compound, symmetry, system, functional, remark, result
reaction Ir(hfac)(CO)2(g) + BH3(g) → Ir(s) + BH2OC(CF3)(CHC(CF3)(O))(g) + 2 CO(g) + 1/2 H2(g), -, hfac: hexafluoroacetylacetonate, rev-vdW-DF2, "this method missed its lab check, putting depositions too far uphill", electronic reaction energy -0.48 eV; reaction free energy with each gas at 1 bar (200 °C) -1.52 eV; reaction free energy with each gas at 1 bar (300 °C) -1.73 eV; reaction free energy with each gas at 1 bar (400 °C) -1.93 eV
gas-phase dissociative ionization e⁻ + YCl3(NMe3) → YCl2(NMe3)⁺ + Cl + 2 e⁻, -, -, ωB97M-V//ωB97X-D3(BJ), not checked against measurements, thermochemical threshold energy at 0 K 11.12 eV
amorphous InGaZnO4 (cooled at 3 K/ps), -, "Ga atom (with a share of the trapped electrons; neighbours O at 1.89, 1.89 and 1.99 Å; nearest metal Zn at 2.50 Å; 1.43 Å from the defect) at an O vacancy with one H 2.4 Å away (charge -1; as H on metal; the missing O was bonded to 2 Ga and 1 Zn; the metals nearest to the vacant site are Zn at 1.4 Å, Ga at 1.4 Å, Ga at 2.0 Å, Zn at 3.4 Å and Zn at 3.7 Å)", r²SCAN, "not checked against measurements; a learned potential made the glass; it may ionize in a larger cell; metals trap two of the electrons, and in HSE06 such forms are almost never as stable as charge +1; without the cell's charged background, about 0.2 eV higher per unit of positive charge; with the core hole its sign may differ", initial-state Ga 1s binding-energy shift (relative to its element's mean in the defect-free film) -0.33 eV; initial-state Ga 1s binding-energy shift (relative to the same atom without the defect) 0.04 eV
aqueous equilibrium [Ge(OH)5]⁻ + C2H6O2 ⇌ [Ge(C2H4O2)(OH)3]⁻ + 2 H2O, -, "ligand, in any protonation state: ethylene glycol", PBE0-D3(BJ)/SMD//B3LYP-D4 with 12 explicit outer waters, "not checked against measurements, and ωB97M-V/SMD's mean absolute error on binding constants is 2.5 log units", log10 of the equilibrium constant at 25 °C 4.0
diamond cubic Si, Fd-3m, "Au on Si's site next to S on Si's site, net spin 2 μB at charge +1 and 1 μB at charge 0", HISS + one-dimensional multiphonon theory with HSE06 coupling, "the spin is unsure; from an extrapolated curve; other routes probably dominate; such values missed their lab check badly, and real capture can be far faster", direct multiphonon capture cross-section at 300 K (hole capture at charge 0) 4.4e-19 cm²
InP, -, "(N(P)–P(In)) defect complex, charge 0, atom: In with 1 N at 2.12 Å and 3 P at 2.58 to 2.61 Å, 2.1 Å from the defect", HSE06 ΔSCF on r2SCAN geometries, "such values missed their lab check, which had only other elements; one k-point can split like atoms by about 0.3 eV", core-level In 3d binding-energy shift (relative to the perfect crystal) -0.33 eV
neutral Si–N hydrolysis of SiF3-N(SiH3)2 (Si3N4 cluster model) in water, -, "no additional explicit waters, 1 M etchant, associative alternative to the lowest path found", ωB97M-V/C-PCM//B3LYP-D4, this method missed its lab check; ωB97M-V's Si-N barriers are far below those from measured etch rates, Gibbs energy barrier at 25 °C (largest rise from the reactants or any minimum reached first) 114.0 kJ/mol
"In-Ga-Zn oxide (amorphous, 5:1:3 metal atomic ratio)", -, undefected, r²SCAN, such values missed their lab check; a learned potential made the glass, mean size of the quadrupole coupling C_Q of ⁶⁷Zn (highest of 6 quenched samples) 21.9 MHz; scatter (1σ) of the mean size of the quadrupole coupling C_Q of ⁶⁷Zn (over 6 quenched samples) 1.0 MHz; mean size of the quadrupole coupling C_Q of ⁷¹Ga (mean over 6 quenched samples) 14.9 MHz; mean size of the quadrupole coupling C_Q of ⁷¹Ga (lowest of 6 quenched samples) 11.2 MHz; mean size of the quadrupole coupling C_Q of ⁷¹Ga (highest of 6 quenched samples) 17.6 MHz; scatter (1σ) of the mean size of the quadrupole coupling C_Q of ⁷¹Ga (over 6 quenched samples) 2.2 MHz